Task: estimate the TASK result for a regular O atom (as a self-trapping site) near the interface of amorphous HfO2 on amorphous In3GaZn2O8 (5.3 Å into the amorphous HfO2 from interface 2, at a site bonded to 2 Hf) (remark: one site in one model; shallow levels aren't counted).
Answer: thermodynamically stable charge state for all Fermi levels in the gap of amorphous In3GaZn2O8 0.00 e

Task: estimate the r²SCAN result for extra H atom at an interstitial site near the amorphous Al2O3/amorphous In3GaZn2O8 interface (3.2 Å into the amorphous Al2O3 from interface 1, bonded to 1 O at charge +1, bonded to 3 Al at charge -1) (remark: one site in one model; shallow levels aren't counted).
Answer: thermodynamically stable charge state for all Fermi levels in the gap of amorphous In3GaZn2O8 1 e